DFT results

KNbO3 in #148, (11-20) slab, 10.9 Å film by DFT (PBEsol) -> ionization potential (IP) 6.55 eV
MnS2 in #6, neutral native S interstitial (S_i), 24-atom cell by OFR2 -> average DOS within approximately ±0.4 eV of the Fermi level 0.240 states/eV per atom, total magnetization of the cell 0.000 μ_B, highest spin moment of any atom 2.724 μ_B
NbVGe2Sb2 in #99, Nb-site Sc (Sc_Nb), 1 in 4 by HSE06 hybrid DFT -> average DOS within approximately ±0.4 eV of the Fermi level 0.266 states/eV per atom
HfZr2Pt2NiAl3 in Amm2 by r²SCAN+rVV10 -> V/N 16.9 Å³ per atom
PtCoRh3Ni3 in #25 by r2SCAN meta-GGA -> V/N 12.7 Å³ per atom
MgAg2SnTe4 in #82, Sn-site Ga (Ga_Sn), 1 in 5 by PET-MAD-S 1.6+D3(BJ) (machine-learned potential) -> substitutional energy -0.41 eV
TaNb3Mo in #2, (100) slab, 10.3 Å film by r²SCAN+SOC -> vacuum work function 3.78 eV
Sc3MnNi2 in P4/mmm, (110) surface, 8.8 Å film by r2SCAN meta-GGA -> vacuum work function 3.41 eV
Ba3Fe2ZnO9 in #164, Ba-site K (K_Ba) (site 1 of 2), 1 in 6 by r2SCAN meta-GGA -> a 5.571 angstrom, c-axis length 6.834 angstrom, average distance from the dopant site to its 12 nearest neighbors 2.777 angstrom, ΔV/V (per-atom volumes) -0.928 %
RuAl2 in #139, Al-site Ag (Ag_Al), 1 in 18 by HSE06 hybrid DFT (remark: doubtful: it includes the strain energy of another functional's geometry) -> substitutional energy 2.52 eV
NbW, (010) film, about 11 Å thick ({100} on the underlying cubic axes), with Re for the outermost W by HISS -> vacuum work function 3.79 eV
Zr3Ti2N5 in #139, neutral antisite Zr on the Ti sublattice (Zr_Ti), 50-atom cell by r2SCAN meta-GGA -> average DOS within approximately ±0.4 eV of the Fermi level 0.390 states/eV per atom
WMoRu6 in P-3m1 by HSE06 hybrid DFT -> calculated band-gap energy 0.00 eV
lithium niobite (LiNbO2), O-site As (As_O), 1 in 16 by HSE06 hybrid DFT -> calculated largest eigenvalue gap in the neighborhood of the Fermi level 1.563 eV, calculated energy separation between the highest filled and lowest empty states 0.000 eV
Al5Ga3N4P4 in #1 by HSE06 hybrid DFT -> excess enthalpy over a mechanical mixture of Cm Ga2NP and Cm Al2NP 37.60 meV per atom
K4Cu2PSb in Amm2 by HSE06 hybrid DFT -> calculated largest eigenvalue gap in the neighborhood of the Fermi level 1.809 eV, calculated energy separation between the highest filled and lowest empty states 1.809 eV